[DFT (r2SCAN)] AlGeTe (R-3m): me* = 0.09 m0
[r2SCAN+rVV10] Na3Ag3P2 (sodium silver phosphide) (R-3m): me* = 0.20 m0
[DFT (r2SCAN)] Ca6Ge2Se3S5 (R3m): me* = 0.25 m0
[DFT (r2SCAN)] LiTiON (Pmmn): me* = 0.33 m0